First-principles data

## the reaction Al(N(CH3)3)* → Al* + N(CH3)3* on Al-terminated Al3Ta(110)
rev-vdW-DF2 results
breaking Al-N bond distance at the TS: 3.11 angstrom
ν_imag of the transition state (magnitude, slab frozen): 41 cm^-1
q_Bader(ads) at the TS: 0.04 e
ΔE_ZPE‡ for the forward reaction: -0.04 eV

## TiO2:La (rutile, 2 La_Ti + 1 V_O in 8 f.u.), most stable ordering in the search, (001) layer under +2% equibiaxial strain, P1 phase, a ≤ b along the ideal rutile axes
PBEsol results
remark: not checked against measurements; the rutile cell is partly reconstructed
a: 5.207 angstrom
b lattice parameter: 5.226 angstrom
unit-cell edge length c: 2.995 angstrom
V/f.u.: 39.52 Å3
largest departure of a unit-cell angle from 90°: 13.5 deg

## a-InGaZnO4 at a low density of 4.75 g/cm³, O atom (bonded to 2 In and 2 Zn; 3.29 Å from the defect) at interstitial H (charge -1; as a hydroxyl; nearest metals Ga at 2.4 Å, Zn at 2.5 Å, In at 2.5 Å, Zn at 3.0 Å and In at 3.0 Å)
LAK on r2SCAN geometries results
remark: such values missed their lab check; a learned potential made the glass; it may ionize in a larger cell; metals trap two of the electrons, and in HSE06 such forms are almost never as stable as charge +1
C_Q(¹⁷O): 2.48 MHz

## hole-induced peroxide defect (self-trapped holes, net charge +2) in amorphous In-Ga-Zn oxide of atomic ratio In:Ga:Zn = 2:3:1, on atoms within a few Å of an O site at the top of the valence band, originally bonded to Ga at 1.79 Å, In at 2.06 Å, Fermi level at the conduction band minimum, against the perfect film
HSE06 (relaxed in HSE06) results
remark: a learned potential made the glass; not checked against measurements, and a related check on crystals missed; one site in one model
E_form, charge state +2: 2.93 eV